compound & symmetry & case & functional & result & observed \\
\hline
ε-FeSi & P213 & - & HSE & theoretical largest eigenvalue gap in the neighborhood of the Fermi level 1.486 eV; theoretical energy gap between occupied and unoccupied states 1.486 eV & band gap = 0.05 eV (B20 (ε)) \\
zinc telluride & - & Ge$_\text{Te}$, substituted fraction x = 1/16 & DD-RSH-CAM & theoretical largest eigenvalue gap in the neighborhood of the Fermi level 1.847 eV; theoretical energy gap between occupied and unoccupied states 0.000 eV & undoped ZnTe (sphalerite, F-43m): band gap = 2.25 eV (at Γ) \\
AlO$_{8}$ScTa$_{2}$ & P2/m & Ge$_\text{Al}$, substituted fraction x = 1/4 & vdW-DF3-opt1 & theoretical largest eigenvalue gap in the neighborhood of the Fermi level 2.172 eV; theoretical energy gap between occupied and unoccupied states 0.000 eV & - \\
Ga8RhSe7 & P-3m1 & far pair & rev-vdW-DF2 & theoretical largest eigenvalue gap in the neighborhood of the Fermi level 0.647 eV; theoretical energy gap between occupied and unoccupied states 0.000 eV & - \\
ordered Sc$_{0.25}$In$_{0.5}$Al$_{0.25}$N & R3m & Zn$_\text{Al}$, substituted fraction x = 1/4 & DD-r2SCANH & theoretical largest eigenvalue gap in the neighborhood of the Fermi level 2.108 eV; theoretical energy gap between occupied and unoccupied states 0.000 eV; net spin magnetisation per cell 1 μB; maximum local spin moment 0.206 μB & - \\
uranyl metaborate & - & two-dimensional (2D) nanosheet & HSE & theoretical largest eigenvalue gap in the neighborhood of the Fermi level 4.974 eV; theoretical energy gap between occupied and unoccupied states 4.974 eV & - \\
ordered W$_{0.25}$Mo$_{0.75}$SeTe & Pmm2 & V$_\text{Se}^{×}$ (next to 3 Mo), supercell size: 24 atoms & HSE & theoretical largest eigenvalue gap in the neighborhood of the Fermi level 0.516 eV; theoretical energy gap between occupied and unoccupied states 0.516 eV & - \\
MgHgTe2 & I-42d & Ag substituting for Mg, 25% Ag & MS2 & theoretical largest eigenvalue gap in the neighborhood of the Fermi level 0.756 eV; theoretical energy gap between occupied and unoccupied states 0.000 eV & - \\